Computed values

Calculations on Sr3Ce3NpN8 [R-3m] with r²SCAN yield an average Bader volume per Sr atom of 18.2 Å³, an average Bader volume per Ce atom of 17.7 Å³, an average Bader volume per Np atom of 14.9 Å³ and an average Bader volume per N atom of 17.8 Å³.

With r²SCAN+U, we obtain for AgMnO3 [P-1] a shear elastic modulus of 53.6 GPa, a Young's modulus of elasticity of 143 GPa, a Poisson ratio of 0.34, a crystallographic density D_x of 6.23 g cm⁻³, an inverse volume compressibility of 141 GPa and an A^U of 1.1.

Calculations on KAlSb4 [Pnma] with r²SCAN+rVV10 yield a volume per atom of 32.8 A^3/atom.

With r²SCAN+rVV10, we obtain for SrP4 [P21/c] a ΔE_hull of 81 meV/atom, a cohesive energy per atom of 3.79 eV/atom and a crystallographic density D_x of 2.80 g cm⁻³.

With r²SCAN+rVV10 shifted to the HSE06 gap, we obtain for Ca3EuI8 [R-3m] an ordinary refractive index at 589 nm of 1.89 and a refractive index for 589 nm light polarised parallel to the c-axis of 1.86.

With r²SCAN+rVV10, we obtain for LiBeBr3 [P21/m] a m_h* (∥ b) of 0.53 m0, a hole effective mass at 2° from the a* axis of 23 m0 and an effective hole mass along a direction tilted 2° from the c axis of 35 m0.

Calculations on antiperovskite Fe3PdN with r²SCAN yield a colour parameter L* of 74, a CIE a* of 0.00, a CIELAB b* (+ yellow, − blue) of -3 and a C*_ab of 3.

Calculations on YZr2Fe9 [R-3m] with r²SCAN (remark: metallic, and in good metals electrons carry most of the heat) yield a bulk/shear modulus ratio of 1.77, a longitudinal acoustic velocity of 5.78 km/s, a v_t of 3.28 km/s, an average speed of sound of 3.65 km/s, a Debye characteristic temperature of 443 K and an amorphous limit of the lattice thermal conductivity of 1.1 W/(m·K).